Simulation summary

Calculations on the encounter complex in the gas-phase silyl-transfer reaction between IrCl3 and SiH4 yielding Ir(SiH3)Cl2 and HCl (spin multiplicity 3) with ωB97X-D3(BJ) yield an entropy minus the summed entropies of the isolated reactants, all at 1 bar and 298 K of -141.3 J/(mol K), an additional inter-reactant Ir–H bond distance of 1.62 Å, a MBO(Ir–H) for the additional bond between reactants 1 and 2 of 0.59, a Hirshfeld charge of the first reactant fragment of -0.10 e and an integrated spin density on the atoms of reactant 1 of 2.02.

With ωB97X-D3(BJ), we obtain for the reactant complex of the gas-phase reaction Ru(dmbd)(CO)2 + C6H5OH → RuH(OC6H5)(dmbd)(CO)2 (singlet; second reactant: a molecular model of a phenolic hydroxyl; surface modeled: an oxidised carbon mask, or a resist; dmbd: 2,3-dimethylbutadiene) an entropy minus the summed entropies of the isolated reactants, all at 1 bar and 298 K of -195.7 J/(mol K), a ruthenium–carbon interatomic distance (shorter additional reactant–reactant bond) of 2.44 Å, a MBO(Ru–C) for the shorter additional inter-reactant bond of 0.31, a ruthenium–carbon interatomic distance (longer additional reactant–reactant bond) of 2.56 Å, a Ru-C Mayer bond index for the longer of the additional bonds between the reactant fragments of 0.24 and a Hirshfeld charge of the first reactant fragment of -0.07 e.

Calculations on the pre-reactive complex of WOCl$_4$ and N$_2$H$_4$ in their gas-phase addition to form W(NH$_2$NH)(OH)Cl$_4$ (spin multiplicity 1) with ωB97X-D3(BJ) yield an entropy minus the summed entropies of the isolated reactants, all at 1 bar and 298 K of -155.1 J/(mol K) and a Hirshfeld charge of the first reactant fragment of -0.28 e.

Calculations on an intermediate minimum on the potential energy surface for the gas-phase ligand exchange NbF$_5$ + AlH$_3$ → NbHF$_4$ + AlH$_2$F (singlet, with both the reactant and the product bonds) with ωB97X-D3(BJ) yield an entropy minus the summed entropies of the isolated reactants, all at 1 bar and 298 K of -142.4 J/(mol K), an additional inter-reactant Nb–Al bond distance of 2.97 Å, a MBO(Nb–Al) for the additional bond between reactants 1 and 2 of 0.21 and a Hirshfeld charge of the first reactant fragment of 0.00 e.

With ωB97X-D3(BJ), we obtain for the reactant complex of the gas-phase abstraction Ru(acac)2(CO)2 + H → Ru(CH3C(O)CHC(CH2)O)(acac)(CO)2 + H2 (doublet; acac: acetylacetonate) an entropy minus the summed entropies of the isolated reactants, all at 1 bar and 298 K of -59.7 J/(mol K), a Hirshfeld charge of the first reactant fragment of -0.02 e and an integrated spin density on the atoms of reactant 1 of 0.03.

With ωB97X-D3(BJ), we obtain for the post-reaction complex in the gas-phase reaction of HCl with Si(OCH$_3$)(OSiH$_3$)$_3$ to give CH$_3$OH and SiCl(OSiH$_3$)$_3$ (singlet; second reactant: a molecular model of a methoxy group; surface modeled: silica) an entropy minus the summed entropies of the isolated reactants, all at 1 bar and 298 K of -146.5 J/(mol K) and a Hirshfeld charge of the first reactant fragment of 0.05 e.

With ωB97X-D3(BJ), we obtain for an intermediate of the gas-phase reaction RuCp2 + Si(NH2)4 → Ru(NH2)Cp + Si(NH2)3(cyclo[CHCHCHCHCH]) (singlet, with both the old and the new bonds; second reactant: a molecular model of an amino group; surface modeled: silicon nitride) an entropy minus the summed entropies of the isolated reactants, all at 1 bar and 298 K of -183.6 J/(mol K), an additional inter-reactant Ru–N bond distance of 2.11 Å, a MBO(Ru–N) for the additional bond between reactants 1 and 2 of 0.54 and a Hirshfeld charge of the first reactant fragment of 0.05 e.

Calculations on an intermediate minimum on the potential energy surface for the gas-phase ligand exchange HfF$_4$ + SiH$_2$Cl$_2$ → HfHF$_3$ + SiHCl$_2$F (singlet, with both the reactant and the product bonds) with ωB97X-D3(BJ) yield an entropy minus the summed entropies of the isolated reactants, all at 1 bar and 298 K of -154.9 J/(mol K), an additional inter-reactant Hf–Si bond distance of 2.90 Å, a MBO(Hf–Si) for the additional bond between reactants 1 and 2 of 0.19, an additional inter-reactant Hf–Cl bond distance of 2.74 Å, a MBO(Hf–Cl) for the additional bond between reactants 1 and 2 of 0.32 and a Hirshfeld charge of the first reactant fragment of -0.08 e.

With ωB97X-D3(BJ), we obtain for the product-side complex on the gas-phase ligand-exchange pathway from GaF3 + AlCl3 to GaClF2 + AlCl2F (spin singlet) an entropy minus the summed entropies of the isolated reactants, all at 1 bar and 298 K of -161.4 J/(mol K), an additional inter-reactant F–Al bond distance of 1.80 Å, a MBO(F–Al) for the additional bond between reactants 1 and 2 of 0.66 and a Hirshfeld charge of the first reactant fragment of 0.03 e.

With ωB97X-D3(BJ), we obtain for the product complex for the gas-phase silylation reaction ZrCl$_4$ + SiH$_2$Cl$_2$ → Zr(SiHCl$_2$)Cl$_3$ + HCl (spin multiplicity 1) an entropy minus the summed entropies of the isolated reactants, all at 1 bar and 298 K of -142.5 J/(mol K), an additional inter-reactant Zr–Cl bond distance of 2.73 Å, a MBO(Zr–Cl) for the additional bond between reactants 1 and 2 of 0.39 and a Hirshfeld charge of the first reactant fragment of -0.09 e.

With ωB97X-D3(BJ), we obtain for the product complex of the gas-phase ligand exchange Ru(C2H5)Cp(CO)2 + AlCl3 → RuCpCl(CO)2 + Al(C2H5)Cl2 (spin multiplicity 1) an entropy minus the summed entropies of the isolated reactants, all at 1 bar and 298 K of -167.1 J/(mol K) and a Hirshfeld charge of the first reactant fragment of 0.31 e.

Calculations on an intermediate of the gas-phase ligand exchange MoO2F2 + AlH3 → MoH(O)2F + AlH2F (singlet, with both the old and the new bonds) with ωB97X-D3(BJ) yield an entropy minus the summed entropies of the isolated reactants, all at 1 bar and 298 K of -143.3 J/(mol K), an additional inter-reactant Mo–Al bond distance of 2.95 Å, a MBO(Mo–Al) for the additional bond between reactants 1 and 2 of 0.21 and a Hirshfeld charge of the first reactant fragment of -0.06 e.

Calculations on the reactant complex of the gas-phase protolysis Cu(iPr-amd) + N2H4 → Cu(NH2NH) + HiPr-amd (singlet; HiPr-amd: N,N'-diisopropylacetamidine, iPr-amd: N,N'-diisopropylacetamidinate) with ωB97X-D3(BJ) yield an entropy minus the summed entropies of the isolated reactants, all at 1 bar and 298 K of -175.9 J/(mol K) and a Hirshfeld charge of the first reactant fragment of -0.14 e.

With ωB97X-D3(BJ), we obtain for the prereactive complex in the gas-phase abstraction reaction of IrH(CO)$_4$ with CH$_3$ forming Ir(CO)$_4$ and CH$_4$ (doublet spin state) an entropy minus the summed entropies of the isolated reactants, all at 1 bar and 298 K of -71.6 J/(mol K), a Hirshfeld charge of the first reactant fragment of 0.00 e and an integrated spin density on the atoms of reactant 1 of 0.03.

With ωB97X-D3(BJ), we obtain for the product complex of the gas-phase reaction HF + Si(OCH3)(OSiH3)3 → CH3OH + SiF(OSiH3)3 (singlet; second reactant: a molecular model of a methoxy group; surface modeled: silica) an entropy minus the summed entropies of the isolated reactants, all at 1 bar and 298 K of -150.1 J/(mol K) and a Hirshfeld charge of the first reactant fragment of -0.01 e.

With ωB97X-D3(BJ), we obtain for an intermediate of the gas-phase oxidative addition RhCl3 + SiH4 → RhH(SiH3)Cl3 (singlet, with both the old and the new bonds) (remark: a ground state's spin is unsure) an entropy minus the summed entropies of the isolated reactants, all at 1 bar and 298 K of -149.8 J/(mol K).

With ωB97X-D3(BJ), we obtain for the product complex of the gas-phase silylation Cu(dmap)2 + SiH4 → Cu(SiH3)(dmap) + Hdmap (doublet; Hdmap: 1-dimethylamino-2-propanol, dmap: 1-dimethylamino-2-propoxide) an entropy minus the summed entropies of the isolated reactants, all at 1 bar and 298 K of -138.4 J/(mol K), a Hirshfeld charge of the first reactant fragment of 0.19 e and an integrated spin density on the atoms of reactant 1 of 0.84.

With ωB97X-D3(BJ), we obtain for the reactant complex of the gas-phase reaction Hf(N(CH3)2)3Cp + HOSiH2OSiH2OH → Hf(OSiH2OSiH2OH)(N(CH3)2)3 + CpH (singlet; second reactant: a molecular model of a pair of neighbouring silanols; surface modeled: silica) an entropy minus the summed entropies of the isolated reactants, all at 1 bar and 298 K of -245.4 J/(mol K), an additional inter-reactant N–Si bond distance of 1.97 Å, a MBO(N–Si) for the additional bond between reactants 1 and 2 of 0.59 and a Hirshfeld charge of the first reactant fragment of 0.14 e.

Calculations on the reactant complex of the gas-phase oxygen transfer Ni(CO)3 + N2O → NiO(CO)3 + N2 (spin multiplicity 1) with ωB97X-D3(BJ) yield an entropy minus the summed entropies of the isolated reactants, all at 1 bar and 298 K of -134.2 J/(mol K), an additional inter-reactant Ni–N bond distance of 2.06 Å, a MBO(Ni–N) for the additional bond between reactants 1 and 2 of 0.26 and a Hirshfeld charge of the first reactant fragment of -0.10 e.

With ωB97X-D3(BJ), we obtain for an intermediate of the gas-phase ligand exchange MoF5 + Al(CH3)3 → Mo(CH3)F4 + Al(CH3)2F (doublet, with both the old and the new bonds, off the path) an entropy minus the summed entropies of the isolated reactants, all at 1 bar and 298 K of -182.1 J/(mol K), a Hirshfeld charge of the first reactant fragment of -0.23 e and an integrated spin density on the atoms of reactant 1 of 1.00.

Calculations on an intermediate of the gas-phase ligand exchange WF6 + BH3 → WHF5 + BH2F (singlet, with both the old and the new bonds) with ωB97X-D3(BJ) yield an entropy minus the summed entropies of the isolated reactants, all at 1 bar and 298 K of -135.3 J/(mol K), an additional inter-reactant W–B bond distance of 2.60 Å, a MBO(W–B) for the additional bond between reactants 1 and 2 of 0.23 and a Hirshfeld charge of the first reactant fragment of 0.08 e.

Calculations on the reactant complex for gas-phase oxidative addition of HCl to Co(CO)$_2$(NO) to give CoHCl(CO)$_2$(NO) (spin multiplicity 1) with ωB97X-D3(BJ) (remark: spin-contaminated) yield an entropy minus the summed entropies of the isolated reactants, all at 1 bar and 298 K of -119.2 J/(mol K), a Hirshfeld charge of the first reactant fragment of -0.16 e and a magnitude of the net spin population on the first reactant's atoms of 0.02.

Calculations on the TiF$_4$·(CH$_3$)$_3$CNH$_2$ adduct preceding gas-phase protolysis to Ti((CH$_3$)$_3$CNH)F$_3$ and HF (spin multiplicity 1) with ωB97X-D3(BJ) yield an entropy minus the summed entropies of the isolated reactants, all at 1 bar and 298 K of -157.1 J/(mol K) and a Hirshfeld charge of the first reactant fragment of -0.27 e.

With ωB97X-D3(BJ), we obtain for an intermediate of the gas-phase ligand exchange Al(CH3)2Cl + AlI3 → Al(CH3)ClI + Al(CH3)I2 (singlet, with both the old and the new bonds) an entropy minus the summed entropies of the isolated reactants, all at 1 bar and 298 K of -187.0 J/(mol K), a length of the additional Al–Al bond between the two reactants of 2.80 Å, an Al–Al Mayer bond order (additional bond between the reactants) of 0.17 and a Hirshfeld charge of the first reactant fragment of 0.00 e.

Calculations on the reactant complex of the gas-phase reaction Hf(N(CH3)2)3Cp + SiH3NHSiH3 → Hf(N(SiH3)2)(N(CH3)2)3 + CpH (singlet; second reactant: a molecular model of an imide bridge; surface modeled: silicon nitride) with ωB97X-D3(BJ) yield an entropy minus the summed entropies of the isolated reactants, all at 1 bar and 298 K of -193.0 J/(mol K) and a Hirshfeld charge of the first reactant fragment of 0.10 e.

Calculations on the prereaction complex for the insertion TaBr$_5$(g) + SiCl$_2$(g) → Ta(SiBrCl$_2$)Br$_4$(g) (spin multiplicity 1) with ωB97X-D3(BJ) yield an entropy minus the summed entropies of the isolated reactants, all at 1 bar and 298 K of -168.6 J/(mol K) and a Hirshfeld charge of the first reactant fragment of -0.20 e.

With ωB97X-D3(BJ), we obtain for the reactant complex of the gas-phase reaction MoCl5 + Si(O)(OSiH3)2 → Mo(OSiCl(OSiH3)2)Cl4 (doublet; second reactant: a molecular model of a silanone, which is an Si=O; surface modeled: silica) an entropy minus the summed entropies of the isolated reactants, all at 1 bar and 298 K of -184.9 J/(mol K), a Hirshfeld charge of the first reactant fragment of 0.38 e and an integrated spin density on the atoms of reactant 1 of 1.01.

With ωB97X-D3(BJ), we obtain for the product complex of the gas-phase reaction HfI4 + Si(OCH3)(OSiH3)3 → Hf(OSi(OSiH3)3)I3 + CH3I (singlet; second reactant: a molecular model of a methoxy group; surface modeled: silica) an entropy minus the summed entropies of the isolated reactants, all at 1 bar and 298 K of -217.6 J/(mol K), an additional inter-reactant Hf–O bond distance of 2.34 Å, a MBO(Hf–O) for the additional bond between reactants 1 and 2 of 0.29 and a Hirshfeld charge of the first reactant fragment of 0.17 e.

Calculations on an intermediate of the gas-phase ligand exchange Ir(acac)(CO)2 + SiH2Cl2 → IrH(CO)2 + SiHCl2OC(CH3)(CHC(CH3)(O)) (singlet, whose only reacting bonds are the old Ir-O and the new Ir-H, off the path; acac: acetylacetonate) with ωB97X-D3(BJ) yield an entropy minus the summed entropies of the isolated reactants, all at 1 bar and 298 K of -159.5 J/(mol K), an additional inter-reactant Ir–Si bond distance of 2.32 Å, a MBO(Ir–Si) for the additional bond between reactants 1 and 2 of 0.92 and a Hirshfeld charge of the first reactant fragment of 0.20 e.

With ωB97X-D3(BJ), we obtain for an intermediate species in the vapor-phase ligand exchange of AlCl3 with Al(C2H5)3 producing Al(C2H5)Cl2 and Al(C2H5)2Cl (spin multiplicity 1, containing both the breaking and the forming bonds) an entropy minus the summed entropies of the isolated reactants, all at 1 bar and 298 K of -188.9 J/(mol K), a length of the additional Al–Al bond between the two reactants of 2.79 Å, an Al–Al Mayer bond order (additional bond between the reactants) of 0.15 and a Hirshfeld charge of the first reactant fragment of -0.12 e.

With ωB97X-D3(BJ), we obtain for the reactant complex of the gas-phase abstraction RuOF4 + CH3 → RuOF3 + CH3F (doublet) an entropy minus the summed entropies of the isolated reactants, all at 1 bar and 298 K of -100.6 J/(mol K), an additional inter-reactant Ru–C bond distance of 2.86 Å, a MBO(Ru–C) for the additional bond between reactants 1 and 2 of 0.27, a Hirshfeld charge of the first reactant fragment of -0.07 e and an integrated spin density on the atoms of reactant 1 of 0.16.

With ωB97X-D3(BJ), we obtain for an intermediate minimum on the potential energy surface for the gas-phase ligand exchange VOCl$_3$ + BH$_3$ → VH(O)Cl$_2$ + BH$_2$Cl (singlet, with both the reactant and the product bonds) an entropy minus the summed entropies of the isolated reactants, all at 1 bar and 298 K of -137.7 J/(mol K), an additional inter-reactant V–B bond distance of 2.54 Å, a MBO(V–B) for the additional bond between reactants 1 and 2 of 0.27 and a Hirshfeld charge of the first reactant fragment of 0.13 e.